Crystal	Symmetry	Functional	Lightness index L*	Colour coordinate a*	Lowest plasma energy ħω_p over all polarisations [eV]	Ratio of the second-largest to the largest principal plasma energy	Solar absorptance αs (flat surface) [%]	ΔR between polarizations at 633 nm [points]
Sc5Rh2In4	Pbam	DFT-r2SCAN	76	0.00	2.28	0.58	44	4